Simulation summary

LaYAlGa intermetallic in I-4m2, #119 / revTPSS / electronic density of states near the Fermi level (within about 0.4 eV): 0.502 states/eV per atom
MnPSe4 in C2/m, #12, 2D form, 1L / HSE06 / theoretical Eg: 0.00 eV
Pt6Cu5Al in Cmmm / MACE-MPA-0 (machine-learned potential) / G_VRH: 65.54 GPa / VRH-averaged elastic modulus E: 175.1 GPa / Poisson's ratio (Hill): 0.336 / polycrystalline longitudinal elastic wave velocity vl: 4.198 km/s / transverse elastic wave velocity in the polycrystal: 2.086 km/s / elastic Debye temperature θD: 289.7 K
lithium thallium bismuth chloride (Li2TlBiCl6) in R-3, #148, Na_{Li} defect, substituted fraction x = 1/6 / DD-RSH-CAM / theoretical largest eigenvalue gap in the neighborhood of the Fermi level: 5.237 eV / theoretical energy separation between the highest filled and lowest empty states: 5.237 eV
tin platinum oxide (SnPtO4) in P2/m, #10, V_{Sn}[0] defect, 24-atom supercell / HSE06 (remark: doubtful) / net μ_spin per cell: 4 μ_B
La5NS4 in I4/mmm, #139, (110) surface plane, film 8.6 angstroms in thickness / HSE06 (remark: doubtful: it includes the strain energy of another functional's geometry) / specific surface energy: 0.47 J/m^2
PdPt7Ge3Si5 in Pm, #6, V_{Pt}[0] defect (next to 1 Ge, 4 Pt and 5 Si), supercell size: 32 atoms, reference: pure elements / TPSS (remark: doubtful: it includes the strain energy of another functional's geometry) / formation energy E_f: 1.93 eV
SnCd2S2Se in P3m1, #156, (11-20) surface plane, film 4.0 angstroms in thickness / HISS / theoretical Eg: 3.21 eV
Zn2SnAs3 in Cc, (010) surface, 12.2 Å film / r2SCAN / mean nearest-neighbour distance: 2.451 Å / vertical distance between the film's topmost and bottommost nuclei: 10.88 Å / shortest interatomic contact: 2.388 Å
Pd8Al intermetallic, (001)-oriented slab, t ≈ 8 Å, outermost Al atoms replaced with In / HSE06 / theoretical Eg: 0.00 eV
Ge3Si6C in R3m, #160, (11-20) surface plane, film 5.6 angstroms in thickness / r2SCAN / theoretical Eg: 0.00 eV
FeCoNi3 intermetallic in Cm, #8 / r2SCAN / average distance between Fe and its 12 nearest neighbours: 2.489 Å / average distance between Co and its 12 nearest neighbours: 2.483 Å
beta-HCoO2 / HSE06 / theoretical Eg: 4.05 eV
manganese zinc chromium sulfide (MnZnCr4S8) in F-43m, #216, Zn_{Cr}[0] defect, 28-atom supercell / r2SCAN (remark: doubtful: the moment doesn't fit the electron count, so bands are partly filled on this k-mesh) / theoretical largest eigenvalue gap in the neighborhood of the Fermi level: 0.986 eV / theoretical energy separation between the highest filled and lowest empty states: 0.000 eV
Zr4PtZn in C2/m / PBEsol / mean atomic volume: 19.5 Å^3/atom
Ba2LaRh intermetallic in P4/nmm, #129, Ca_{Ba} defect (13-fold site), substituted fraction x = 1/16 / r2SCAN / a-axis length: 4.155 Å / unit-cell parameter c: 19.84 Å / mean separation between the doped site and its nearest neighbour (NN): 2.842 Å / atomic volume change ΔΩ/Ω0: -1.298 %
Ta4W3Mo4 intermetallic in C2/m, #12, Ta_{Mo}[0] defect (next to 3 Mo, 2 Ta and 3 W), supercell size: 44 atoms, reference: pure elements / HSE06 (remark: doubtful: it includes the strain energy of another functional's geometry) / formation energy E_f: -0.10 eV
barium lead chromium oxide (BaPbCr2O8) in I-4, #82 / PBEsol+U (remark: doubtful: it includes the strain energy of another functional's geometry) / E_mix (ref. BaCrO4 and PbCrO4, both I41/a): 6.828 meV atom⁻¹
Mg5LaY2 in I4/mmm, neutral La-on-Y antisite, 40-atom cell / HSE06 / electronic density of states near the Fermi level (within about 0.4 eV): 0.593 states/eV per atom
Al3Ga2As3Sb2 in Imm2, #44, (100) surface plane, film 6.2 angstroms in thickness / HSE06 / specific surface energy: 0.70 J/m^2
thulium vanadium oxide (TmVO4) in I41/amd, #141, (100) surface plane, film 3.5 angstroms in thickness / PBEsol / specific surface energy: 0.61 J/m^2
Mg4ScRh5 in P4/mmm / HSE06 / theoretical Eg: 0.00 eV
titanium tin carbide (Ti3SnC) in Pm-3m, #221 / r2SCAN / mean atomic volume: 15.1 Å^3/atom
TiAlN in I-4m2, (100) surface, 4.2 Å film / HSEsol / workfunction: 3.33 eV